Crystal	Case	Theory	Remark	Core-level Hf 4f7/2 binding-energy shift (relative to the substrate's own line) [eV]
non-crystalline HfO$_{2}$ carrying 6.7 OH per nm² of surface	surface Hf atom (bonded to 6 O, and to N of the adsorbate; 3.1 Å below the adsorbate-free surface's top heavy atom) beside the adsorbed product of the step O-H* + O-Hf(NMe2)3* → (O)2Hf(NMe2)2* + HNMe2 (earlier: Hf(NMe2)4 binds at O-H and loses NMe2 as HNMe2), surface coverage 0.84 nm⁻²	PBEsol ΔSCF on r2SCAN+rVV10 geometries	its lab check passed, but had no case like this; one small patch, and a learned potential made the glass; the product may have lower forms; less sure for a transition metal in a compound	0.11